With r²SCAN on HSE06 geometries, we obtain for F on O's site next to N on O's site in HfSiO4 (I41/amd) (charge -1, spin 1/2, about Cs symmetry) (remark: this charge is never the stable one) a net spin on all the F atoms of 0.00 electrons, a net spin on all the Hf atoms of 0.07 electrons, a net spin on all the N atoms of 0.07 electrons, a net spin on all the O atoms of 0.33 electrons and a net spin on all the Si atoms of 0.53 electrons.